{"compound": "Rh deposited on InGaAs2(110)", "method": "r2SCAN with HSE06 band edges", "remark": "this method failed a lab check: a barrier's change between two contacts on one III–V crystal; this method failed a lab check: a barrier's change between two nitrides or other such compounds on Si or Ge", "n-type SBH [eV]": 0.00177, "p-type SBH [eV]": 0.517}
{"compound": "film of PdTe2(0001) (P-3m1) on CdS(10-10) (P63mc)", "method": "r2SCAN+rVV10 with HSE06 band edges", "remark": "this method failed a lab check: a barrier's change between two metals on one substrate", "n-type SBH [eV]": 0.897, "p-type SBH [eV]": 1.29}
{"compound": "film of Ga(111) (Cmce) on CaS(100) (Fm-3m)", "method": "r2SCAN+rVV10 with HSE06 band edges", "remark": "this method failed a lab check: a barrier's change between two metals on one substrate", "n-type SBH [eV]": 0.768, "p-type SBH [eV]": 2.63}
{"compound": "film of RuO2(100) (P42/mnm) on BaZrO3(100) (Pm-3m), fit 3", "method": "r2SCAN+rVV10 with HSE06 band edges", "remark": "this method failed a lab check: a barrier's change between two metals on one substrate", "n-type SBH [eV]": 3.12, "p-type SBH [eV]": 1.56}
{"compound": "monolayer ZrS3 on ZrSiTe", "method": "r2SCAN+rVV10 with HSE06 band edges", "remark": "this method failed a lab check: a barrier's change between two contacts, against spectra", "n-type SBH [eV]": 0.291, "p-type SBH [eV]": 1.73}
{"compound": "film of Na(100) (Im-3m) on CaO(100) (Fm-3m)", "method": "r2SCAN+rVV10 with HSE06 band edges", "remark": "this method failed a lab check: a barrier's change between two metals on one substrate", "n-type SBH [eV]": 1.63, "p-type SBH [eV]": 3.68}
{"compound": "Ir(001) on Ta2O5(100) (B-type pentoxide structure)", "method": "r2SCAN+rVV10 with HSE06 band edges", "n-type SBH [eV]": 1.62}
{"compound": "film of Sb(0001) (R-3m) on GeO2(100) (P42/mnm)", "method": "r2SCAN+rVV10 with HSE06 band edges", "remark": "this method failed a lab check: a barrier's change between two metals on one substrate", "n-type SBH [eV]": -0.120, "p-type SBH [eV]": 3.87}
{"compound": "film of Sc5Si3(0001) (P63/mcm) on AlN(10-10) (P63mc)", "method": "r2SCAN+rVV10 with HSE06 band edges", "remark": "this method failed a lab check: a barrier's change between two metals on one substrate", "n-type SBH [eV]": 2.15, "p-type SBH [eV]": 3.49}
{"compound": "film of Au(111) (Fm-3m) on CdF2(111) (Fm-3m)", "method": "r2SCAN+rVV10 with HSE06 band edges", "remark": "this method failed a lab check: a barrier's change between two metals on one substrate", "n-type SBH [eV]": 1.18, "p-type SBH [eV]": 4.05}
{"compound": "film of YGe3(010) (Cmcm) on AlSb(100) (F-43m)", "method": "r2SCAN+rVV10 with HSE06 band edges", "remark": "this method failed a lab check: a barrier's change between two metals on one substrate", "n-type SBH [eV]": 1.08, "p-type SBH [eV]": 0.474}
{"compound": "Ir(001) coating on SrSnO3(001)", "method": "r2SCAN+rVV10 with HSE06 band edges", "n-type SBH [eV]": 0.738}